Calculated properties

When a Ga atom (bonded to 5 O; 3.58 Å from the defect) at an O vacancy (charge +2; the missing O was bonded to 2 Ga and 1 Zn; nearest metals Zn at 1.9 Å, Ga at 1.9 Å, Ga at 3.0 Å, Zn at 3.3 Å and Ga at 3.5 Å) in a-Ga-Zn-O (cation ratio Ga:Zn = 2:1) is calculated with r2SCAN (remark: not checked against measurements; a learned potential made the glass; without the cell's charged background, about 0.2 eV higher per unit of positive charge; with the core hole its sign may differ), the Ga 1s XPS binding energy shift (initial-state approximation) referenced to the mean of all Ga sites in the defect-free film is -0.22 eV and the Ga 1s BE shift (initial state only, same atom, defective minus pristine) is -0.20 eV.
We ran r2SCAN on a Ga atom (neighbours O at 1.88, 1.91, 1.95, 1.98 and 2.03 Å; nearest metal In at 3.05 Å; 2.95 Å from the defect) at interstitial H (charge +1; as a hydroxyl; nearest metals Ga at 2.4 Å, Ga at 2.5 Å, Ga at 2.9 Å, In at 3.0 Å and Ga at 3.1 Å) in amorphous In-Ga oxide (In:Ga = 1:5) (remark: not checked against measurements; a learned potential made the glass; includes a lasting rearrangement of the glass; without the cell's charged background, about 0.2 eV higher per unit of positive charge; with the core hole its sign may differ) and found that its Ga 1s XPS binding energy shift (initial-state approximation) referenced to the mean of all Ga sites in the defect-free film is -0.27 eV and its Ga 1s BE shift (initial state only, same atom, defective minus pristine) is -0.30 eV.